Calculated properties

Task: estimate the r2SCAN result for an H atom (of a hydroxyl; nearest O at 1.001 and 1.63 Å; its O has Ga at 1.86 Å (which has 4 O), Ga at 1.89 Å (4 O)) at an O vacancy holding two H (charge +2; as one H on metal and a hydroxyl; the missing O was bonded to 3 Ga; nearest metals Ga at 1.6 Å, Ga at 2.6 Å, Ga at 3.0 Å, Ga at 3.3 Å and Ga at 3.3 Å) in amorphous GaZnO_x (Ga/Zn = 5/1) (remark: such values missed their lab check, which had only other elements; a learned potential made the glass).
Answer: ²H quadrupolar coupling constant (C_Q) 0.193 MHz and electric-field-gradient (EFG) asymmetry η 0.07

Q: What does PBEsol on r²SCAN geometries give for the recoil ejection of H from the surface of silicon (100) (clean p(2×2) asymmetric-dimer starting surface, HBr uptake 5.1 nm⁻²) (PKA: H with 1 H–Si bond to the surface, depth from topmost atom: 1.07 Å, direction: outward normal, cell: 1.18 nm², temperature: 0 K) (remark: the same calculation in r2SCAN missed its lab check on differences between elements' cohesive energies)?
A: The unrelaxed removal energy of neutral H (all atoms fixed) is 3.61 eV.